Computed values

* monoclinic ordered LiSn₁.₅Si₀.₅Te₃ in #12: r2SCAN mean distance from the Si site to its 6 nearest neighbours 2.909 Å
* monoclinic Si₅S₆ in #12: PBEsol mean distance from the Si site to its 6 nearest neighbours 2.482 Å